PBEsol on HSE06 geometries predicts that the aluminum-tungsten pair (AlZr–WHf) in ordered Hf0.5Zr0.5O2 in Pc (polar orthorhombic phase, Hf and Zr in alternate (001) planes, charge 0, spin 1/2, about C1 symmetry, nucleus: Al with 5 O at 1.81 to 2.06 Å, part of the defect, 3.86 Å from the atom with the most spin) has a quadrupole coupling eQVzz/h of ²⁷Al of 6.74 MHz and a net spin on the atom (in its Voronoi cell) of 0.000 electrons. HSE06 gives the oxygen-oxygen pair (O(i)–O(i)) in HfO2 (hafnium oxide) in Pca21 (charge -1, spin 1/2, about C1 symmetry, nucleus: O with 1 O at 1.43 Å and 3 Hf at 2.08 to 2.69 Å, part of the defect, 3.0 Å from the atom with the most spin) (remark: this charge is never the stable one; the electron may be partly the host's own) a principal ¹⁷O hyperfine value (smallest in size) of 0.38 MHz, a principal ¹⁷O hyperfine value (middle in size) of 0.48 MHz, a principal ¹⁷O hyperfine value (largest in size) of -0.66 MHz and a core-polarization part of the isotropic ¹⁷O hyperfine coupling of 0.05 MHz. r²SCAN+rVV10 predicts that the etch step F2(g) → F (on a further Si) + F (on the site's own Sn and its neighbour Si), with the surface's Sn-Si parted (the first reaction of F2 near the Sn-Si back bond of (*Si)2(*SiF)SnF; Sn in place of the reacting Si atom) on (2×1)-reconstructed Si(100) surface with each dimer atom capped by a single F (1.18 nm² supercell) (remark: not checked against measurements) has an adsorption energy before reaction (negative if bound) of -0.24 eV and a reaction energy (from the separated reactants to the product) of -6.84 eV. r2SCAN predicts that fluorine interstitial defect in amorphous In-Ga-Zn oxide of metal composition In:Ga:Zn = 5:1:6 (site where it relaxes to a fluoride ion in the -1 charge state, F coordinated to Zn (2.02 Å) and In (2.05 Å), Fermi level at the CBM, relative to ½F2) (remark: a learned potential made the glass; not checked against measurements; one site in one model) has a formation energy (charge -1) of -2.96 eV. rev-vdW-DF2 gives the reaction NiCp2* → Ni(cyclo[CCHCHCHCH])(Cp)* + H* on Ni/Si-terminated NiSi(111) precovered with 7.8 Ni per nm² (1.54 nm² surface supercell) (remark: this method missed its lab check on clean surfaces' barriers; the barrier may be far too high, as the path may not begin at the reactant's lowest pose; it binds differently on the clean surface) an energy of the transition state less that on the clean surface, both relative to the gas of -1.08 eV. PBEsol on HSE06 geometries predicts that zinc incorporated on the lanthanum sublattice (ZnLa) in hexagonal La2O3 (charge +1, spin 1, about Cs symmetry, nucleus: O with 1 Zn at 2.00 Å and 3 La at 2.45 to 2.63 Å, 3.1 Å from the atom with the most spin) (remark: a lower, rearranged state exists) has an isotropic ¹⁷O hyperfine coupling a of -3.42 MHz, an axial ¹⁷O hyperfine coupling b (A∥ = a + 2b) of -5.67 MHz, a quadrupole coupling eQVzz/h of ¹⁷O of -2.15 MHz and a net spin on the atom (in its Voronoi cell) of 0.150 electrons. HSE06-D3(BJ)//r²SCAN+rVV10 gives the etch step F2(g) → F (on a further Ge) + F (on a further H), with the surface's Ge-Ge and Ge-H parted, which frees HF, with the surface's Ge-Ge formed (the first reaction of F2 near the Ge-Ge back bond of (*Ge)(*GeH)GeF2; once the site has reacted with 1 HF) on H/Ge(110) at a coverage of one H on every top-layer Ge atom (1.36 nm² supercell) (remark: its electronic state is in doubt; its k-points omit Γ, so the gap may be too wide; the saddle may be that of another motion) a computed gap of the thin slab with its surface states (at the transition state) of 1.33 eV. RPBE//r²SCAN+rVV10 gives the ligand transfer F* + Al(C2H5)3 → C2H5* + AlF(C2H5)2, which hands C2H5 to a top Al atom (originally bonded to 2 O and 2 F) on amorphous Al2O3 with 7.2 F/nm² (surface unit cell of 1.11 nm²) (remark: r2SCAN+rVV10 missed its lab check on barriers; a higher saddle may lie on the way; one patch of a glass that a learned potential made; the surface is metastable, as it has a lower form) an activation barrier (from the adsorbed state) of 0.60 eV, a transition-state energy (relative to the separated reactants) of 0.06 eV and a reverse barrier (from the adsorbed products) of 0.08 eV. PW6B95-D3(BJ)//ωB97X-D3(BJ) predicts that the reactant complex of the gas-phase protolysis MoF5 + N2H4 → Mo(NH2NH)F4 + HF (doublet) (remark: not checked against measurements) has an enthalpy at 298 K relative to the separated reactants of -136.9 kJ/mol. r²SCAN on HSE06 geometries predicts that iron incorporated on the germanium sublattice (FeGe) in argutite (GeO2) (charge 0, spin 1, about D2h symmetry, nucleus: O with 3 Ge at 1.88 to 1.91 Å, 3.93 Å from the atom with the most spin, mean of 8 alike) (remark: in a test radical the isotropic part was over 25% off the all-electron value) has an isotropic ¹⁷O hyperfine coupling a of -0.50 MHz and an axial ¹⁷O hyperfine coupling b (A∥ = a + 2b) of -0.39 MHz. LDA predicts that rock salt AlN with Ga on 12.5% of the cation sites and Lu on 12.5% of the cation sites (stress-free, one quasi-random Al36Ga6Lu6N48 cell) (remark: not checked against measurements) has a lattice constant a of 4.144 Å. LAK on r²SCAN geometries gives a metal with a share of the trapped electrons at an O vacancy holding one H (charge -1; with two electrons trapped on metals) in low-density a-InGaZnO4 (ρ = 4.75 g/cm³) (remark: such values missed their lab check, which had only other elements; a learned potential made the glass; most sites may ionize in a larger cell; some sites aren't minima in HSE06; some sites include a lasting rearrangement of the glass; most sites are probably less stable than at charge +1) a size of the quadrupole coupling C_Q of ¹¹⁵In (mean over 30 sites where that is In) of 280 MHz, a size of the quadrupole coupling C_Q of ¹¹⁵In (lowest of 30 sites where that is In) of 110 MHz, a size of the quadrupole coupling C_Q of ¹¹⁵In (highest of 30 sites where that is In) of 437 MHz, a scatter (1σ) of the size of the quadrupole coupling C_Q of ¹¹⁵In (over 30 sites where that is In) of 91 MHz and a size of the quadrupole coupling C_Q of ¹¹⁵In (mean over the 10 sites where it's bonded to 3 O) of 321 MHz. r2SCAN predicts that an In atom (bonded to 5 O; 3.50 Å from the defect) at interstitial H (charge -1; as H on metal; nearest metals In at 1.9 Å, In at 2.0 Å, In at 2.7 Å, In at 2.9 Å and In at 3.5 Å) in amorphous In-Ga-Zn oxide (In:Ga:Zn = 4:1:1) (remark: such values missed their lab check, which had only other elements; a learned potential made the glass; usually not the lowest form at this charge) has a quadrupole coupling C_Q of ¹¹⁵In of -82 MHz and a field-gradient asymmetry η of 0.32. r2SCAN predicts that a Zn atom (bonded to 4 O; 2.88 Å from the defect) at an O vacancy (charge +2; the missing O was bonded to 2 Ga and 1 Zn; nearest metals Ga at 2.0 Å, Ga at 2.4 Å, Zn at 2.9 Å, Ga at 3.0 Å and Zn at 3.7 Å) in amorphous Ga-Zn oxide (Ga:Zn = 2:1) (remark: not checked against measurements; a learned potential made the glass; includes a lasting rearrangement of the glass; without the cell's charged background, about 0.2 eV higher per unit of positive charge; with the core hole its sign may differ) has an initial-state Zn 1s binding-energy shift (relative to its element's mean in the defect-free film) of 0.87 eV and an initial-state Zn 1s binding-energy shift (relative to the same atom without the defect) of 0.46 eV. CCSD(T)//ωB97X-D3(BJ) predicts that the gas-phase dissociative electron attachment e⁻ + SnMe3(SMe) → SnMe3⁻ + SMe (remark: not checked against measurements) has a thermochemical threshold energy at 0 K of 1.50 eV. harmonic transition-state theory on RPBE//rev-vdW-DF2 gives the reaction MoH2(EtCp)2* → MoH(EtCp)2* + H* on Mo(110) precovered with 9.1 NH per nm² (1.75 nm² surface supercell) (remark: the layer has a lower arrangement that the search missed; the barrier may be far too high, as the path may not begin at the reactant's lowest pose; may be too fast, as any rise to the separated fragments isn't counted) a log10 of the reaction probability per collision from the gas (300 °C, if the layer doesn't block it) of -14.4. DD-PBE0 on HSE06 geometries gives osmium incorporated on the aluminum sublattice (OsAl) in w-AlN (charge 0, spin 1/2, about Cs symmetry, nucleus: Al with 4 N at 1.89 to 1.92 Å, 3.3 Å from the atom with the most spin, mean of 2 alike) (remark: the isotropic part lacks core polarization) an isotropic ²⁷Al hyperfine coupling a of 3.82 MHz and an axial ²⁷Al hyperfine coupling b (A∥ = a + 2b) of 0.53 MHz. PBEsol gives the band of the Si-O stretch of OH bonded to Si (mixed with the bend of OH bonded to Si; motion of the slab's own bonds; 5 modes per cell) at the reacting site before the step O-H* + Si(nPr)Cl3 → O-Si(nPr)Cl2* + HCl on α-cristobalite SiO2(101) with 4.9 single silanols per nm² (1.6 nm² cell) (remark: such values missed their lab check in r2SCAN+rVV10) a harmonic wavenumber (intensity-weighted mean) of 905 cm-1. PBEsol on r²SCAN geometries predicts that Ru(i) migration in TaB2 (tantalum boride) in P6/mmm (remark: not checked against measurements) has a migration barrier (within the (001) plane) of 3.83 eV, a upper bound on the migration barrier (in all three dimensions) of 4.04 eV, a solution energy at the highest saddle (against bulk Ru) of 10.35 eV, an energy of the true interstitial above the lowest form, where it takes a host atom's site of 3.64 eV and a migration barrier as a true interstitial, never resting on a host atom's site of 0.19 eV. r²SCAN+rVV10 predicts that oxygen incorporated on the antimony sublattice (OSb) in ordered AlSb0.5As0.5 in P-4m2 (ordered alloy) has a Bader charge of the O atom (defect charge +1) of -1.71 e and a Bader charge of the O atom (defect charge -1) of -1.73 e. LAK on r²SCAN geometries gives an O atom (bonded to 2 In and 2 Zn; 3.11 Å from the defect) at an O vacancy with one H 2.6 Å away (charge -1; as H on metal; the missing O was bonded to 2 In and 2 Zn; the metals nearest to the vacant site are Zn at 1.6 Å, In at 1.9 Å, In at 2.1 Å, Zn at 2.5 Å and Zn at 3.5 Å) in a-InGaZnO (In:Ga:Zn = 2:1:1) (remark: such values missed their lab check; a learned potential made the glass; metals trap two of the electrons, and in HSE06 such forms are almost never as stable as charge +1) a quadrupole coupling C_Q of ¹⁷O of -3.18 MHz. r2SCAN predicts that V migration by the interstitial mechanism in Mo2C in Pbcn (axes a < c < b) has a Bader charge of V (at the transition state) of 0.77 e, a magnetic moment of V (at the transition state) of 0 μB, a relaxation volume (at the transition state) of 14.4 Å³, a shortest V-Mo distance (at the transition state) of 2.20 Å and a shortest V-C distance (at the transition state) of 2.21 Å. HSE06 predicts that a Ga dangling bond (backed by three As) with added OH near the interface of Al2O3 on In0.5Ga0.5As(110) (d = 1.1 Å into In0.5Ga0.5As, measured from interface 1 (Al2O3 on the upper (110) face of In0.5Ga0.5As)) (remark: one site in one model; the site was built around H, so may be tight; a lower structure may be missing; the passivant also bonds to other atoms; not checked against measurements) has a passivation reaction energy (negative if exothermic) exchanging atoms with O2 molecules and H2 molecules (Fermi level at mid-gap of In0.5Ga0.5As) of -3.42 eV and a passivation reaction energy (negative if exothermic) from H2O, releasing 1/2 H2 (Fermi level at mid-gap of In0.5Ga0.5As) of -0.81 eV. r²SCAN+rVV10 on rev-vdW-DF2 geometries predicts that an ordered monolayer of the alkyne C20H38 (R-C≡CH → RCC* + ½ H2, R = octadecyl) on Ir(111) (clean surface) (grafting density 3.93 molecules/nm², 1 per simulation cell) (remark: this kind of calculation missed its lab check; such changes were mostly too negative) has a change in work function on coating of -1.88 eV.